- tetragonal Mo-Ni-Cu compound MoNi2Cu (space group P4/mmm), same cell size and shape as MoPt2Cu: MS-B86bl calculated band gap 0.00 eV
- orthorhombic AgAsMgO4 (space group Cmcm): r²SCANh calculated band gap 2.55 eV
- orthorhombic CdHg4SSe4 (space group Imm2): r²SCAN0 calculated band gap 0.80 eV
- Ga2AlP3 (space group I-4m2), -0.75% biaxial strain in the (001) plane: HSE06 calculated band gap 2.22 eV